Calculations on tetragonal AgScV2O6 in P4/mmm with PBEsol (remark: doubtful) yield a net magnetic moment μ of 0.16 Bohr magnetons per atom.